{"compound": "MoSSe/BP bilayer (MoSSe as Se-Mo-S from the bottom, BP uppermost) in AbA Ac stacking", "system": "stacking listed bottom to top, anions in uppercase, layers strained to a common in-plane lattice constant", "method": "DFT-LDA", "remark": "not checked against measurements", "energy relative to AbA Ba stacking [meV per unit cell]": 25.25, "interlayer spacing between the facing atomic planes [Å]": 3.587, "electrostatic potential step (vacuum above minus below) [mV]": -549.4}